With GGA-PBEsol, we obtain for the point defect Hg_Al in Heusler AlCo2Ti (space group #225) (1 out of 8) a substitution energy E_sub of 2.16 eV. With r²SCAN, we obtain for MnSc6As2(10-10) (space group #189) (6.2-Å-thick slab) a DOS within ~0.2 eV of EF of 1.130 states/eV per atom. Calculations on K2HOBr(100) (space group #11) (19.0-Å-thick slab) with r²SCAN yield an ionization potential of 4.70 eV. Calculations on distrontium cerate (Sr2CeO4) (space group #55) with HSE yield a computed Eg (direct) of 4.386 eV. With r²SCAN, we obtain for the neutral point defect V_Ca in ordered CaMg0.5Zn1.5 (space group #194) (36 atoms per supercell) a DOS within ~0.4 eV of EF of 0.512 states/eV per atom. With HISS, we obtain for RuRb2I6(111) (space group #225) (6.4-Å-thick slab) an ionization potential of 6.44 eV. With r²SCAN, we obtain for the (11-20) surface of Pt2AuCu (space group R-3m) (12.4 Å film) (remark: doubtful) a DOS within ~0.2 eV of EF of 0.689 states/eV per atom. With DFT-LDA, we obtain for B19 IrW (remark: doubtful: it includes the strain energy of another functional's geometry) an E_f of -0.32 eV/atom.